DFT-PBEsol run on tetragonal ScRuC2 (space group P4/nmm, tetragonal), lattice fixed to that of ScFeC2 finished: mean distance to the closest neighbouring atom = 1.727 angstrom
DFT-PBEsol run on tetragonal RbLiZnTe2 (space group I-4m2, tetragonal), lattice fixed to that of KLiZnTe2 finished: mean distance to the closest neighbouring atom = 2.896 angstrom, mean distance d_avg of the 8 nearest atoms from the Rb site = 3.705 angstrom
r2SCAN+D3(BJ) run on triclinic C7H11NO5 (space group P-1, triclinic), +2% [010] uniaxial strain, lateral dimensions fixed finished: mean distance to the closest neighbouring atom = 1.093 angstrom, shortest bond length from C to its first coordination sphere = 1.079 angstrom, largest C–ligand distance in the first coordination shell = 1.401 angstrom
DFT-r2SCAN run on La4AgS7 (space group C2/m), +2.4% biaxial strain in the (010) plane, other dimensions held finished: mean distance to the closest neighbouring atom = 2.711 angstrom, shortest bond length from La to its first coordination sphere = 2.778 angstrom, largest La–ligand distance in the first coordination shell = 3.655 angstrom
DFT-r2SCAN run on hexagonal Sc2NbB6 (space group P6/mmm, hexagonal), [11-20], [1-100] shear strain component = +1.8% finished: mean distance to the closest neighbouring atom = 2.010 angstrom, shortest bond length from B to its first coordination sphere = 1.771 angstrom, largest B–ligand distance in the first coordination shell = 1.846 angstrom
DFT-r2SCAN run on La2SbS (space group Imma), on the lattice of La2SbSe finished: mean distance to the closest neighbouring atom = 3.131 angstrom, mean distance d_avg of the 6 nearest atoms from the S site = 3.133 angstrom
DFT-r2SCAN run on rhombohedral Mn3Fe2Pd2 (space group R3m, rhombohedral), lattice fixed to that of Mn3Fe2Co2 finished: mean distance to the closest neighbouring atom = 2.342 angstrom, mean distance d_avg of the 12 nearest atoms from the Pd site = 2.474 angstrom
DFT-r2SCAN run on trigonal InAl3N2P2 (space group P3m1, trigonal), lattice fixed to that of GaAl3N2P2 finished: mean distance to the closest neighbouring atom = 2.079 angstrom, mean distance d_avg of the 4 nearest atoms from the In site = 2.132 angstrom
DFT-r2SCAN run on In4GaP5 (space group R-3m), on the lattice of In4GaAs5 finished: mean distance to the closest neighbouring atom = 2.790 angstrom, mean distance d_avg of the 6 nearest atoms from the P site = 2.809 angstrom
HSE06+D3 run on tetragonal carbon diselenide (space group P4_2/mnm, tetragonal), [110], [001] shear strain component = +1.5% finished: mean distance to the closest neighbouring atom = 1.686 angstrom, shortest bond length from C to its first coordination sphere = 1.686 angstrom, largest C–ligand distance in the first coordination shell = 1.686 angstrom
DFT-r2SCAN run on CuTa2W5 (space group Pm), on the lattice of TiTa2W5 finished: mean distance to the closest neighbouring atom = 2.734 angstrom, mean distance d_avg of the 8 nearest atoms from the Cu site = 2.775 angstrom
DFT-PBEsol run on fcc cobalt, UUDD spin arrangement finished: mean distance to the closest neighbouring atom = 2.447 angstrom
DFT-HSE06 run on trigonal BaBe2CdB2O6F2 (space group P-3, trigonal), lattice fixed to that of BaBe2ZnB2O6F2 finished: mean distance to the closest neighbouring atom = 1.591 angstrom, mean distance d_avg of the 6 nearest atoms from the Cd site = 2.278 angstrom
DFT-PBEsol run on tetragonal CrPt3 (space group I4/mmm, tetragonal), 90° spiral magnetic order finished: mean distance to the closest neighbouring atom = 2.717 angstrom
DFT-HSE06 run on cubic strontium nitride hydride (space group Fd-3m, cubic), lattice fixed to that of Sr2NF finished: mean distance to the closest neighbouring atom = 2.619 angstrom, mean distance d_avg of the 6 nearest atoms from the H site = 2.784 angstrom
DFT-PBEsol run on tetragonal VPd5Te (space group P4/mmm, tetragonal), +1.5% [001] uniaxial strain, lateral dimensions fixed finished: mean distance to the closest neighbouring atom = 2.732 angstrom, shortest bond length from V to its first coordination sphere = 2.729 angstrom, largest V–ligand distance in the first coordination shell = 2.743 angstrom
DFT-r2SCAN run on tetragonal ordered W0.75Mo0.25O3 (space group I4mm, tetragonal), +2.4% [100] uniaxial strain, lateral dimensions fixed finished: mean distance to the closest neighbouring atom = 1.829 angstrom, shortest bond length from Mo to its first coordination sphere = 1.723 angstrom, largest Mo–ligand distance in the first coordination shell = 1.943 angstrom
DFT-r2SCAN run on trigonal VMoSi3C5 (space group P3m1, trigonal), lattice fixed to that of TaMoSi3C5 finished: mean distance to the closest neighbouring atom = 1.938 angstrom, mean distance d_avg of the 4 nearest atoms from the V site = 1.972 angstrom
DFT-HSE06 run on MgHgZn2Te4 (space group Amm2), +2% biaxial strain in the (010) plane, other dimensions held finished: mean distance to the closest neighbouring atom = 2.743 angstrom, shortest bond length from Mg to its first coordination sphere = 2.820 angstrom, largest Mg–ligand distance in the first coordination shell = 2.830 angstrom
DFT-r2SCAN run on tetragonal NbMo2O6 (space group P4_2/mnm, tetragonal), under biaxial strain of +3% in the (100) plane, other dimensions fixed finished: mean distance to the closest neighbouring atom = 2.003 angstrom, shortest bond length from O to its first coordination sphere = 1.979 angstrom, largest O–ligand distance in the first coordination shell = 2.179 angstrom
rev-vdW-DF2 run on monoclinic AuNCO (space group Pm, monoclinic), lattice fixed to that of AgNCO finished: mean distance to the closest neighbouring atom = 1.430 angstrom, mean distance d_avg of the 2 nearest atoms from the Au site = 2.093 angstrom
DFT-r2SCAN run on cubic Rb2MnI6 (space group Fm-3m, cubic), lattice fixed to that of K2MnI6 finished: mean distance to the closest neighbouring atom = 2.998 angstrom, mean distance d_avg of the 12 nearest atoms from the Rb site = 3.975 angstrom
DFT-PBEsol run on monoclinic SrZnIn (space group C2/m, monoclinic), lattice fixed to that of CaZnIn finished: mean distance to the closest neighbouring atom = 2.829 angstrom, mean distance d_avg of the 16 nearest atoms from the Sr site = 3.454 angstrom
HSE06+D3 run on rhombohedral GeI3 (space group R-3, rhombohedral), lattice fixed to that of SiI3 finished: mean distance to the closest neighbouring atom = 2.498 angstrom, mean distance d_avg of the 4 nearest atoms from the Ge site = 2.498 angstrom
r2SCAN+D3(BJ) run on tetragonal AuCu2S2 (space group I4/mmm, tetragonal), lattice fixed to that of AuAg2S2 finished: mean distance to the closest neighbouring atom = 2.423 angstrom, mean distance d_avg of the 4 nearest atoms from the Cu site = 2.560 angstrom
DFT-HSE06 run on rhombohedral Sn3Ge2SiN8 (space group R3m, rhombohedral), +1% [1-100] uniaxial strain, lateral dimensions fixed finished: mean distance to the closest neighbouring atom = 1.930 angstrom, shortest bond length from Si to its first coordination sphere = 1.784 angstrom, largest Si–ligand distance in the first coordination shell = 1.861 angstrom
DFT-r2SCAN run on tetragonal magnesium antimonate (space group P-42_1m, tetragonal), lattice fixed to that of MgBi2O6 finished: mean distance to the closest neighbouring atom = 1.989 angstrom, mean distance d_avg of the 6 nearest atoms from the Sb site = 2.068 angstrom
DFT-r2SCAN run on monoclinic WMo2TaO8 (space group P2/m, monoclinic), [100], [001] shear strain component = +3.38% finished: mean distance to the closest neighbouring atom = 1.978 angstrom, shortest bond length from Ta to its first coordination sphere = 2.009 angstrom, largest Ta–ligand distance in the first coordination shell = 2.029 angstrom
DFT-r2SCAN run on monoclinic PbGe7SeTe7 (space group Cm, monoclinic), -4.5% [100] uniaxial strain, lateral dimensions fixed finished: mean distance to the closest neighbouring atom = 2.778 angstrom, shortest bond length from Pb to its first coordination sphere = 3.066 angstrom, largest Pb–ligand distance in the first coordination shell = 3.281 angstrom
DFT-r2SCAN run on Zr2W3TiC6 (space group P4mm), on the lattice of Ta2W3TiC6 finished: mean distance to the closest neighbouring atom = 2.154 angstrom, mean distance d_avg of the 6 nearest atoms from the Zr site = 2.213 angstrom
DFT-r2SCAN run on ordered NbS1.5Te0.5, 2D sheet finished: mean distance to the closest neighbouring atom = 2.525 angstrom, vertical height h between the lowest and highest atoms = 3.497 angstrom, a = 3.438 angstrom, b = 5.950 angstrom, mean distance d_avg of the 6 nearest atoms from the Nb site = 2.563 angstrom
DFT-r2SCAN run on wurtzite indium arsenide, [0001], [1-100] shear strain component = +6.75% finished: mean distance to the closest neighbouring atom = 2.633 angstrom, shortest bond length from As to its first coordination sphere = 2.631 angstrom, largest As–ligand distance in the first coordination shell = 2.664 angstrom